First-principles data

orthorhombic Al2Ga2As2O9 (Pbam, orthorhombic), substitutional germanium on the arsenic site / r²SCAN with HSE06 band edges / E(+1/0) - E_VBM: 1.14 eV / donor ionization energy (+1/0): 3.86 eV / acceptor ionization energy (0/-1): 2.13 eV / E_CBM - E(0/-1): 2.87 eV
zincblende boron phosphide (F-43m, cubic), interstitial lithium atom / r²SCAN with HSE06 band edges / E(+1/0) - E_VBM: 1.91 eV / donor ionization energy (+1/0): 0.05 eV
SrCa5S6 (C2/m), interstitial Sr / r²SCAN with HSE06 band edges (remark: further charges may be stable) / E(+2/+1) - E_VBM: 3.23 eV / E_CBM - E(+2/+1): 0.19 eV / E(+1/0) - E_VBM: 3.37 eV / donor ionization energy (+1/0): 0.06 eV
YAM (YAM), native yttrium interstitial / DD-RSH-CAM / E(+3/+2) - E_VBM: 6.04 eV / E_CBM - E(+3/+2): 1.67 eV / E(+2/+1) - E_VBM: 6.17 eV / E_CBM - E(+2/+1): 1.54 eV / E(+1/0) - E_VBM: 6.47 eV / donor ionization energy (+1/0): 1.23 eV
orthorhombic Hf2Al2Ca2O9 (Pbcn, orthorhombic), hafnium-on-calcium antisite / HSE06 / E(+2/+1) - E_VBM: 5.37 eV / E_CBM - E(+2/+1): 1.47 eV / E(+1/0) - E_VBM: 5.66 eV / donor ionization energy (+1/0): 1.19 eV / acceptor ionization energy (0/-1): 5.75 eV / E_CBM - E(0/-1): 1.10 eV
4H-SiC (P63mc), C vacancy, site 2a at 0 0 0.19 / r²SCAN with HSE06 band edges / E(+2/+1) - E_VBM: 1.68 eV / E_CBM - E(+2/+1): 1.46 eV / E(+1/0) - E_VBM: 1.93 eV / donor ionization energy (+1/0): 1.21 eV / acceptor ionization energy (0/-1): 2.79 eV / E_CBM - E(0/-1): 0.35 eV
wollastonite (calcium metasilicate) (P-1, triclinic), substitutional fluorine on the oxygen site, 2i position, fractional coordinates 0.24, 0.63, 0.52 / r²SCAN with HSE06 band edges / E(+1/-1) - E_VBM: 4.85 eV / E_CBM - E(+1/-1): 1.81 eV
tetragonal PrOBr (praseodymium oxybromide) (P4/nmm, tetragonal), bromine-on-oxygen antisite / HSE06 (remark: further charges may be stable; 4f levels left out) / E(+1/0) - E_VBM: 4.96 eV / donor ionization energy (+1/0): 0.57 eV